Ag2InBiI6 [R3] was studied in LC-ωPBE, where its calculated minimum direct energy gap equals 7.226 eV. Within WC, CrTa4NbB6 [P2/m] is found to have a N(E) within ~0.4 eV of E<sub>F</sub> of 0.303 states/eV per atom.